## native molybdenum oxide, modeled as amorphous MoO3 with 4.1 OH groups per nm², compared with amorphous SiO2 with 4.1 OH groups per nm², initial uptake of bis(acetylacetonato)dicarbonylruthenium with no inhibitor, precursor gas at 10 Pa
transition-state theory on r2SCAN+rVV10 (no better than guessing on published processes) results
remark: this method missed its lab check on sticking probabilities; first steps on ideal surfaces, not a film's selectivity; one patch of a glass that a learned potential made; the limits are for a further step that takes 1 s or no time; the slab has a lower form; this approach missed its lab check on selectivity; uptake on SiO2 is rough; uptake on oxidised Mo is rough
lower bound of log10 of the oxidized-Mo-to-SiO2 uptake-rate ratio at 150 °C: 1.8
upper bound on log10(r_ox-Mo/r_SiO2) at 150 °C: 6.9